DFT results

CoTiTaO₆ [Cmm2, No. 35]
functional: r2SCAN+U
net spin moment: 0.00 μB per atom

mattagamite (CoTe₂), (110)-oriented surface
functional: r2SCAN meta-GGA
workfunction: 5.09 eV

Zn5Se4S [R3m]
functional: r2SCAN meta-GGA
E_f: -0.87 eV per atom

LaGa4Ge2 [C2]
functional: r2SCAN meta-GGA
mass density: 6.32 g/cc
E_compound − E_competing phases: 84 meV/atom
cohesive energy of the solid: 3.61 eV per atom
density of states at the Fermi energy: 0.37 per eV per atom

C40 TaGe₂, (112̄1)-oriented surface
functional: RPBE
non-dissociative N₂ adsorption energy with the RPBE functional: -0.68 eV

NaMn₃Ti₂Ta₂O₁₂ [P1̄, No. 2]
functional: r2SCAN meta-GGA
remark: the magnetic order is undecided
maximum local magnetic moment: 4.10 μB
saturation magnetization: 0.21 T
magnitude of the spin polarization at the Fermi level: 87 %
energy of the lowest non-ferromagnetic order relative to the ferromagnetic state: -3 meV per magnetic atom

PbIn₆Hf(BO₃)₈ [R3̄, No. 148]
functional: r2SCAN meta-GGA
mass density: 5.87 g/cc
E_compound − E_competing phases: 36 meV/atom
cohesive energy of the solid: 5.89 eV per atom

LiSbTe₂ [R3̄m, No. 166], (101̄4)-oriented surface
functional: r2SCAN meta-GGA
IP: 4.62 eV

Be₂ZnH₆ [Ibam, No. 72]
functional: r2SCAN meta-GGA
hole self-trapping energy: 0.62 eV
hole polaron level depth (ε_pol − E_VBM): 3.43 eV

NaRh₃O₆ [C2/m, No. 12]
functional: r2SCAN meta-GGA
mass density: 5.42 g/cc
cohesive energy of the solid: 4.49 eV per atom
density of states at the Fermi energy: 0.498 per eV per atom

Hg₂GeSiAs₄ [I4̄, No. 82]
functional: r2SCAN+rVV10
elongation of the equilibrium crystal habit: 1.02
flatness of the Wulff construction: 1
proportion of the equilibrium particle surface occupied by the dominant facet type: 23 %
area-weighted mean surface energy from the Wulff construction: 0.67 J m⁻²
5 nm particle formation energy: 0.112 eV per atom
sphericity of the equilibrium crystal shape: 0.97

P₄O₆ [P2₁/m, No. 11]
functional: r2SCAN+rVV10
E_latt: 82.8 kJ/mol

FeRhAl₂ [I4/mmm, No. 139]
functional: r2SCAN meta-GGA
modulus of rigidity: 94 GPa
Young's modulus: 237 GPa

Ce₂ThCmO₈ [P4/mmm, No. 123]
functional: HSE06 hybrid DFT
calculated band gap: 1.59 eV

BaTa₅Ru₄ [P4/nmm, No. 129]
functional: r2SCAN meta-GGA
remark: the magnetic order is undecided
maximum local magnetic moment: 0.23 μB
saturation magnetization: 0.00 T
magnitude of the spin polarization at the Fermi level: 0.00 %
energy of the lowest non-ferromagnetic order relative to the ferromagnetic state: -2 meV per magnetic atom

Cd4ZnTe5 [R3m]
functional: r2SCAN meta-GGA
electronic part of the relative permittivity at the r²SCAN level: 7.61

TaSi₂N₄ [P6̄m2, No. 187]
functional: r2SCAN meta-GGA
V/N: 11.7 Å3/atom

Li₃AlSb₂ [I4̄2d, No. 122], (102)-oriented surface
functional: r2SCAN meta-GGA
surface energy per unit area: 0.51 J m⁻²

AlRuO4 [I41md]
functional: r2SCAN meta-GGA
net spin moment: 0.00 μB per atom

Zn₃AlAsSe₃ [C222₁, No. 20]
functional: G0W0 with spin-orbit coupling
calculated band gap: 2.62 eV

HfGeO4 [I41/a]
functional: G0W0 from r2SCAN (with r2SCAN's spin-orbit coupling added)
calculated energy of the minimum direct gap above Eg in G₀W₀ with SO coupling: 0.12 eV

Hf₂TaMoC₄ [P6₃/mmc, No. 194]
functional: r2SCAN meta-GGA
V/N: 11.5 Å3/atom

UTi7N8 [Fm-3m]
functional: r2SCAN meta-GGA
V/N: 10.1 Å3/atom

Zr₁₃Hg₆N₈ [R3̄m, No. 166]
functional: r2SCAN meta-GGA
mass density: 9.48 g/cc
E_compound − E_competing phases: 25 meV/atom
cohesive energy of the solid: 5.52 eV per atom
density of states at the Fermi energy: 0.43 per eV per atom